Within DFT-PBEsol, monoclinic ZrGe3O8 (P2/c, monoclinic) (P2/c order with 25% unlike pairs) is found to have a configurational energy (C222 ordering taken as zero) of -19.01 meV per atom.
TiNb2MoN4 (P3m1) was studied in DFT-PBEsol (remark: without LO-TO splitting), where its top zone-centre optical mode equals 614 cm⁻¹.
HgZn2SeTe2 (P3m1) (-2.4% biaxial strain in the (0001) plane) was studied in PBE+D3, where its volume equals 27.6 Å3/atom.
LiMgGa2Ge2 (P3m1) (+6.75% shear strain between [0001] and [1-100]) was studied in MACE-MPA-0 (machine-learned potential), where its energy difference ΔE with respect to the unstrained lattice equals 4.376 meV per atom and its shear stress σ_s equals 1.097 GPa.